Q: What does HSE06 give for a (1 0 0)-oriented surface of MgCaSb (I4/mmm, No. 139) (6.6 Å film) (remark: doubtful: it includes the strain energy of another functional's geometry)?
A: The surface energy σ is 0.9 J/m^2.

Q: What does PBEsol give for a (0 1 0)-oriented surface of Al$_{3}$InP$_{2}$As$_{2}$ (Cm, No. 8) (6.0 Å film)?
A: The surface energy σ is 0.9 J/m^2.

Q: What does HSE06 give for the (11-20) surface of Ni3Fe (R-3m) (3.7 Å film) (remark: doubtful: it includes the strain energy of another functional's geometry)?
A: The surface energy σ is 1.6 J/m^2.

Q: What does r2SCAN-L give for the (11-20) surface of LiCaGaF6 (P312) (5.1 Å film) (remark: doubtful: it includes the strain energy of another functional's geometry)?
A: The surface energy σ is 0.7 J/m^2.

Q: What does PBEsol give for a (1 1 0)-oriented surface of ZnAuPdMg (F-43m, No. 216) (6.6 Å film)?
A: The surface energy σ is 1.1 J/m^2.

Q: What does WC give for a (1 1 1)-oriented surface of AuSr$_{6}$Ba$_{2}$ (Fm-3m, No. 225) (21.1 Å film) (remark: doubtful: it includes the strain energy of another functional's geometry)?
A: The surface energy σ is 0.3 J/m^2.

Task: estimate the r2SCAN+D3(BJ)-ATM result for a (0 1 0)-oriented surface of In$_{3}$NP$_{2}$ (Imm2, No. 44) (11.9 Å film).
Answer: surface energy σ 0.8 J/m^2

Q: What does r2SCAN give for a (1 1 0)-oriented surface of Ba$_{2}$CdAsBi (Cmc2$_{1}$, No. 36) (13.7 Å film)?
A: The surface energy σ is 0.6 J/m^2.

Q: What does PBEsol give for the (001) surface of TaNb2 (I4/mmm) (19.7 Å film)?
A: The surface energy σ is 2.6 J/m^2.

Task: estimate the r2SCAN result for a (11-20)-oriented surface of SnInCu (R-3m, No. 166) (4.5 Å film).
Answer: surface energy σ 0.7 J/m^2

Task: estimate the r2SCAN+rVV10 result for the (110) surface of TiRuCoAl (F-43m) (6.3 Å film).
Answer: surface energy σ 3.0 J/m^2

Q: What does LDA give for a (1 1 0)-oriented surface of NpSe (Fm-3m, No. 225) (12.1 Å film) (remark: doubtful: it includes the strain energy of another functional's geometry)?
A: The surface energy σ is 1.5 J/m^2.

Task: estimate the MACE-MPA-0 (machine-learned potential) result for a (1 1 0)-oriented surface of Zn$_{3}$FeSc$_{4}$ (P4/mmm, No. 123) (4.5 Å film).
Answer: surface energy σ 1.2 J/m^2

Task: estimate the r2SCAN+D4 result for the (100) surface of CdZn4O5 (I-4) (3.7 Å film).
Answer: surface energy σ 2.0 J/m^2

Q: What does rev-vdW-DF2 give for a (11-20)-oriented surface of GaIn$_{3}$As$_{4}$ (P3m1, No. 156) (8.4 Å film) (remark: doubtful: it includes the strain energy of another functional's geometry)?
A: The surface energy σ is 0.5 J/m^2.

Q: What does PBEsol give for the (110) surface of Au5CuBi4 (I4) (6.1 Å film)?
A: The surface energy σ is 0.5 J/m^2.